Simulation summary

bare GaN (10-10) substrate, surface Ga atom (bonded to 3 N, and to O of the adsorbate; level with the adsorbate-free surface's top heavy atom) beside intact adsorbed N2O, adsorbate coverage of 1.01 per nm² / r2SCAN on r2SCAN+rVV10 geometries / Bader charge of Ga (ground state): 1.67 e / Bader charge of Ga (with the core hole, counting its charge): 1.97 e